DFT results

r2SCAN+rVV10 run on hydroxylated monoclinic HfO2(-111) with terminal and bridging OH coverages of 2.3 and 2.3 per nm², in which 4.6 OH per nm² have been replaced by Br, 1.31 nm² slab cell (remark: from a provisional projection) finished: mean Br-Hf ICOHP (added Br bonded to 2 Hf) = -2.86 eV, mean Br-Hf bond order ICOBI (added Br bonded to 2 Hf) = 0.49